Computed values

r2SCAN+SOC predicts that mobile holes (h⁺) in C6H10N3O6PZn (P-1) (remark: The holes are so heavy that they may hop rather than move in bands, which the calculation assumes) has a Seebeck coefficient at 300 K (doping 1e+21 per cm³) of 141 μV/K. HSE06+SOC gives holes in CuIn2PSe2 (I-4m2) a Seebeck coefficient at 300 K (doping 1e+18 per cm³) of 499 μV/K, a Seebeck coefficient at 300 K (doping 1e+19 per cm³) of 305 μV/K, a Seebeck coefficient at 300 K (doping 1e+20 per cm³) of 139 μV/K and a Seebeck coefficient at 300 K (doping 1e+21 per cm³) of 55 μV/K. r2SCAN+SOC predicts that mobile holes (h⁺) in BaNb2O3(PO4)2 (R-3c) (remark: The holes are so heavy that they may hop rather than move in bands, which the calculation assumes) has a Seebeck coefficient at 300 K (doping 1e+18 per cm³) of 720 μV/K, a Seebeck coefficient at 300 K (doping 1e+19 per cm³) of 522 μV/K, a Seebeck coefficient at 300 K (doping 1e+20 per cm³) of 330 μV/K and a Seebeck coefficient at 300 K (doping 1e+21 per cm³) of 167 μV/K. HSE06+SOC predicts that holes in InGaF6 (R-3) (remark: The holes are so heavy that they may hop rather than move in bands, which the calculation assumes) has a Seebeck coefficient at 300 K (doping 1e+18 per cm³) of 779 μV/K, a Seebeck coefficient at 300 K (doping 1e+19 per cm³) of 580 μV/K, a Seebeck coefficient at 300 K (doping 1e+20 per cm³) of 384 μV/K and a Seebeck coefficient at 300 K (doping 1e+21 per cm³) of 198 μV/K. r2SCAN+SOC gives mobile holes (h⁺) in LaNbO3(TeO3) (P-1) (remark: The holes are so heavy that they may hop rather than move in bands, which the calculation assumes) a Seebeck coefficient at 300 K (doping 1e+21 per cm³) of 92 μV/K. HSE gives n-type carriers in Bi7Ta3O18 (bismuth tantalum oxide) (C2/m) a Seebeck coefficient at 300 K (doping 1e+18 per cm³) of -512 μV/K, a Seebeck coefficient at 300 K (doping 1e+19 per cm³) of -316 μV/K, a Seebeck coefficient at 300 K (doping 1e+20 per cm³) of -143 μV/K and a Seebeck coefficient at 300 K (doping 1e+21 per cm³) of -49 μV/K. r2SCAN+SOC predicts that mobile holes (h⁺) in CaSb2Te4 (R-3m) (remark: The undoped crystal's own electrons and holes change the coefficient by 10 μV/K or more up to 10¹⁸ per cm³ at 600 K and up to 10¹⁹ at 900 K, and the second set's often at heavier doping and lower temperature too. Those values, of which some even have their sign reversed, hang on the gap, and on giving electrons and holes the same relaxation time. r2SCAN usually makes a gap too narrow. HSE06 gives these bands a gap of 0.53 eV) has a Seebeck coefficient at 300 K (doping 1e+21 per cm³) of 18 μV/K. HSE06+SOC gives n-type carriers in Cs3CdH5 (cesium cadmium hydride) (I4/mcm) a Seebeck coefficient at 300 K (doping 1e+18 per cm³) of -572 μV/K, a Seebeck coefficient at 300 K (doping 1e+19 per cm³) of -374 μV/K, a Seebeck coefficient at 300 K (doping 1e+20 per cm³) of -183 μV/K and a Seebeck coefficient at 300 K (doping 1e+21 per cm³) of -51 μV/K. HSE predicts that n-type carriers in TlHoSe2 (thallium holmium selenide) (R-3m) has a Seebeck coefficient at 300 K (doping 1e+18 per cm³) of -596 μV/K, a Seebeck coefficient at 300 K (doping 1e+19 per cm³) of -399 μV/K, a Seebeck coefficient at 300 K (doping 1e+20 per cm³) of -210 μV/K and a Seebeck coefficient at 300 K (doping 1e+21 per cm³) of -82 μV/K. r2SCAN+SOC gives holes in TaPtTe5 (Cmcm) (remark: The undoped crystal's own electrons and holes change the coefficient by 10 μV/K or more up to 10²¹ per cm³ at 300 K, up to 10²¹ at 600 K and up to 10²¹ at 900 K, and the second set's often at heavier doping and lower temperature too. Those values hang on the overlap, and on giving electrons and holes the same relaxation time. r2SCAN can close a real gap) a Seebeck coefficient at 300 K (doping 1e+18 per cm³) of 3 μV/K, a Seebeck coefficient at 300 K (doping 1e+19 per cm³) of 3 μV/K, a Seebeck coefficient at 300 K (doping 1e+20 per cm³) of 3 μV/K and a Seebeck coefficient at 300 K (doping 1e+21 per cm³) of 0 μV/K. HSE06+SOC predicts that n-type carriers in Sr3SbN (P63/mmc) has a Seebeck coefficient at 300 K (doping 1e+18 per cm³) of -478 μV/K, a Seebeck coefficient at 300 K (doping 1e+19 per cm³) of -286 μV/K, a Seebeck coefficient at 300 K (doping 1e+20 per cm³) of -121 μV/K and a Seebeck coefficient at 300 K (doping 1e+21 per cm³) of -26 μV/K. HSE06+SOC gives mobile holes (h⁺) in BaCu2O4 (barium copper oxide) (I41/a) a Seebeck coefficient at 300 K (doping 1e+18 per cm³) of 755 μV/K, a Seebeck coefficient at 300 K (doping 1e+19 per cm³) of 556 μV/K, a Seebeck coefficient at 300 K (doping 1e+20 per cm³) of 359 μV/K and a Seebeck coefficient at 300 K (doping 1e+21 per cm³) of 166 μV/K. HSE06+SOC gives mobile holes (h⁺) in AsTeSe3 (P21/m) a Seebeck coefficient at 300 K (doping 1e+18 per cm³) of 3 μV/K, a Seebeck coefficient at 300 K (doping 1e+19 per cm³) of 3 μV/K and a Seebeck coefficient at 300 K (doping 1e+20 per cm³) of 2 μV/K. HSE06+SOC gives n-type carriers in Ba2B10O17 (P-1) a Seebeck coefficient at 300 K (doping 1e+21 per cm³) of -59 μV/K. HSE06+SOC gives n-type carriers in BaAl2Se4 (barium aluminum selenide) (Cccm) a Seebeck coefficient at 300 K (doping 1e+21 per cm³) of -44 μV/K. HSE06+SOC gives mobile holes (h⁺) in Ca3Al2Si2 (calcium aluminum silicide) (Immm) a Seebeck coefficient at 300 K (doping 1e+21 per cm³) of -3 μV/K. HSE06+SOC gives mobile holes (h⁺) in Ba2LaSnS5 (barium lanthanum tin sulfide) (Cmc21) a Seebeck coefficient at 300 K (doping 1e+18 per cm³) of 2 μV/K, a Seebeck coefficient at 300 K (doping 1e+19 per cm³) of 2 μV/K and a Seebeck coefficient at 300 K (doping 1e+20 per cm³) of 1 μV/K. HSE06+SOC gives n-type carriers in AuTe2Cl (Cmcm) a Seebeck coefficient at 300 K (doping 1e+18 per cm³) of 6 μV/K, a Seebeck coefficient at 300 K (doping 1e+19 per cm³) of 4 μV/K and a Seebeck coefficient at 300 K (doping 1e+20 per cm³) of -8 μV/K. r2SCAN+SOC gives electrons in Rb2Si2O5 (C2/c) a Seebeck coefficient at 300 K (doping 1e+20 per cm³) of -66 μV/K. HSE06+SOC predicts that mobile holes (h⁺) in TlF3 (thallium fluoride) (Pnma) (remark: The holes are so heavy that they may hop rather than move in bands, which the calculation assumes) has a Seebeck coefficient at 300 K (doping 1e+18 per cm³) of 863 μV/K, a Seebeck coefficient at 300 K (doping 1e+19 per cm³) of 665 μV/K, a Seebeck coefficient at 300 K (doping 1e+20 per cm³) of 466 μV/K and a Seebeck coefficient at 300 K (doping 1e+21 per cm³) of 269 μV/K. HSE06+SOC predicts that holes in Ca3(BO3)P (P63/mmc) has a Seebeck coefficient at 300 K (doping 1e+18 per cm³) of 769 μV/K, a Seebeck coefficient at 300 K (doping 1e+19 per cm³) of 571 μV/K, a Seebeck coefficient at 300 K (doping 1e+20 per cm³) of 376 μV/K and a Seebeck coefficient at 300 K (doping 1e+21 per cm³) of 186 μV/K. HSE06+SOC gives mobile holes (h⁺) in Ba3Pt2ZrO9 (barium platinum zirconium oxide) (P63/mmc) a Seebeck coefficient at 300 K (doping 1e+21 per cm³) of 138 μV/K. HSE06+SOC gives holes in Mg2Al2Te2S3 (P-3m1) a Seebeck coefficient at 300 K (doping 1e+21 per cm³) of 18 μV/K. HSE06+SOC gives n-type carriers in Ge2TeSe (R-3m) a Seebeck coefficient at 300 K (doping 1e+18 per cm³) of -405 μV/K, a Seebeck coefficient at 300 K (doping 1e+19 per cm³) of -238 μV/K, a Seebeck coefficient at 300 K (doping 1e+20 per cm³) of -142 μV/K and a Seebeck coefficient at 300 K (doping 1e+21 per cm³) of -82 μV/K.